Computed values

Within r2SCAN+rVV10, the reaction O-H* + Si(nPr)Cl3 → O-Si(nPr)Cl2* + HCl (first ligand exchange) on amorphous SiO2 with 4.1 OH/nm² (1.45 nm² cell) (remark: one patch of a glass that a learned potential made) is found to have a Bader charge on the reacting Si atom in the transition state of 2.93 e and a Bader charge on the reacting Cl atom in the transition state of -0.76 e.